Computed values

| Crystal | Symmetry | Method | Result |
|---|---|---|---|
| Sr2CrSbO6 | C2/m | r²SCAN+rVV10 | ρ 6.09 g/cc; formation energy ΔE_cp relative to the most competing phases -60 meV/atom; atomisation energy per atom 5.39 eV/atom |
| monoclinic NaMoF₄ | C2/c, monoclinic | r2SCAN meta-GGA | ρ 4.10 g/cc; formation energy ΔE_cp relative to the most competing phases 20 meV/atom; atomisation energy per atom 4.44 eV/atom |
| triclinic SiNHCl₇ | P1, triclinic | r²SCAN+D4 | ρ 1.91 g/cc; formation energy ΔE_cp relative to the most competing phases 204 meV/atom |
| tetragonal Sc₂Ir₅GeB₂ | P4/mbm, tetragonal | GGA-PBE | ρ 13.95 g/cc; formation energy ΔE_cp relative to the most competing phases -76 meV/atom; atomisation energy per atom 6.89 eV/atom; density of states at the Fermi level 0.26 per eV per atom |